Crystal & Symmetry & Theory & Remark & Result & measured \\
\hline
Zr-Al compound Zr$_{3}$Al$_{2}$ & P4$_{2}$/mnm & r2SCAN meta-GGA & - & crystal density 5.31 g/cm³; energy above the lowest-energy combination of other phases 37 meV per atom; atomization energy per atom 5.29 eV per atom; DOS(E$_{F}$) 0.96 per eV per atom & density = 5.34 g/cm³ (X-ray density) \\
Ag$_{2}$TeO$_{3}$ (silver tellurite) & P2$_{1}$/c & G0W0 with the Bethe-Salpeter equation (from r²SCAN) & estimated for the indirect exciton, with the direct one at 3.17 eV & calculated G0W0+BSE optical gap 2.98 eV & - \\